First-principles data

CH3CHO* → CH3CO* + H* on Ir(111)
functional: optB88-vdW//rev-vdW-DF2
remark: not checked against measurements
reaction energy relative to isolated adsorbed species, without coadsorbate interactions: -0.82 eV

amorphous Si3N4 with 4.3 NH2 and 4.3 NH per 100 Å² of surface, reaction Mo(CO)6 → MoC6O6(NH2)* (in which the surface's Si-N bond parts, with what it took from the surface in brackets) at a full inhibitor layer of HCOOH (bound by HCOOH + NH2* → CHO2* + NH3; 4.3 per nm²), less one molecule per cell,, 1.16 nm² supercell
functional: optB88-vdW//r2SCAN+rVV10
remark: not checked against measurements; its edge-sharing tetrahedra may be unusually reactive; one patch of a glass that a learned potential made; the slab has a lower form
reaction energy from the separated reactants to the adsorbed products: -0.85 eV

reaction Ti(Cp)* → Ti(cyclo[CCHCHCHCH])* + H* on Si-terminated C49-TiSi2(021) (axes a < c < b)
functional: rev-vdW-DF2
remark: this method puts whole depositions too far uphill
reaction energy relative to isolated adsorbed species, without coadsorbate interactions: 0.31 eV

Ir(CH2CHCH2)(CH2CHCH)* → Ir(CH2CHCH2)* + CH2CHCH* step on the Si-terminated IrSi(011) surface, indexed with b < a < c
functional: rev-vdW-DF2
remark: this method puts whole depositions too far uphill
reaction energy relative to isolated adsorbed species, without coadsorbate interactions: -0.38 eV

reaction Mo((CH3)3CNH)(NH)* → Mo((CH3)3CN)(NH)* + H* on Mo/N-terminated β-Mo2N(001)
functional: r2SCAN+rVV10//rev-vdW-DF2
remark: this method puts whole depositions too far uphill; the program warned about an electronic state
reaction energy relative to isolated adsorbed species, without coadsorbate interactions: -0.43 eV

Si32P4O74 model of phosphosilicate glass with one phosphorus atom per eight silicon atoms, reaction P-O + H2 → P-H + H-O of one molecule with one P-O bond, site-averaged over 3 representative bonds
functional: r2SCAN on r2SCAN+rVV10 geometries
remark: the same calculation in r2SCAN+rVV10 missed its lab check on reaction energies; the glass is a bond-switching model
energy of reaction from the separated gas molecule and glass, negative when energetically favored: 0.57 eV

reaction Ni(Me-amd)2* + H* → Ni(Me-amd)* + HMe-amd* on Ni-terminated δ-Ni2Si(100) (axes b < a < c), HMe-amd: N,N'-dimethylacetamidine, Me-amd: N,N'-dimethylacetamidinate
functional: r2SCAN+rVV10//rev-vdW-DF2
remark: this method puts whole depositions too far uphill
reaction energy relative to isolated adsorbed species, without coadsorbate interactions: -0.53 eV

the reaction BH3* + Br* → BH2* + HBr* on Mo(110) precovered with 6.2 Br per nm², 1.12 nm² cell
functional: optB88-vdW//rev-vdW-DF2
remark: not checked against measurements
reaction energy relative to isolated adsorbed species, without coadsorbate interactions: 1.94 eV

clean W(110), reaction MoCl5 → MoCl4* + Cl* at a full inhibitor layer of CF3COOH (bound by CF3COOH → C2OF3* + O* + ½ H2; 3.4 per nm²), 1.48 nm² supercell
functional: optB88-vdW//r2SCAN+rVV10
remark: not checked against measurements
reaction energy from the separated reactants to the adsorbed products: -0.70 eV

Si(001)-(2×1), bare except at the reaction site, reaction Br* + H* → HBr(g) (recombinative desorption) at the two atoms of one dimer (Si-Br and Ge-H), 2.36 nm² surface cell
functional: RPBE//r2SCAN+rVV10
remark: not checked against measurements
reaction energy to the separated products: 1.87 eV

amorphous SiO_x (x = 1.5) in a supercell of composition Si44O66, reaction Si-Si + NH3 → Si-NH2 + H-Si of one molecule with one Si-Si bond, at one 2.42 Å Si–Si bond selected for a low-lying TS, attacked centre linked to 2 O and 2 Si, leaving centre to 2 O and 2 Si with its back bonds at 102°, 111° and 117° to that bond
functional: rev-vdW-DF2 on r2SCAN+rVV10 geometries
remark: the same calculation in r2SCAN+rVV10 missed its lab check on reaction energies; the glass is a bond-switching model
energy of reaction from the separated gas molecule and glass, negative when energetically favored: -1.06 eV

dissociation of adsorbed CF2CCHCCF into CCCHCCF2* and F* on Al-terminated θ-CuAl2(001)
functional: rev-vdW-DF2
remark: not checked against measurements
reaction energy relative to isolated adsorbed species, without coadsorbate interactions: -1.98 eV

the reaction CCN* → CN* + C* on Rh(111)
functional: rev-vdW-DF2
remark: not checked against measurements
reaction energy relative to isolated adsorbed species, without coadsorbate interactions: -0.09 eV

the reaction cyclo[CH(SiI)CHCHCHCH]* → cyclo[CH(Si)CHCHCHCH]* + I* on Ni/Si-terminated NiSi(111)
functional: r2SCAN+rVV10//rev-vdW-DF2
remark: not checked against measurements
reaction energy relative to isolated adsorbed species, without coadsorbate interactions: -0.77 eV

AlClI2(ads) → AlI2(ads) + Cl(ads) on Al3Sc(111) with mixed Al/Sc termination
functional: RPBE//rev-vdW-DF2
remark: this method puts whole depositions too far uphill
reaction energy relative to isolated adsorbed species, without coadsorbate interactions: 0.02 eV

cyclo[C(CH)CCCCHCH]_ad + O_ad → cyclo[C(C)CCCCHCH]_ad + OH_ad on the (10-15) surface of Ru
functional: rev-vdW-DF2
remark: not checked against measurements
reaction energy relative to isolated adsorbed species, without coadsorbate interactions: 0.40 eV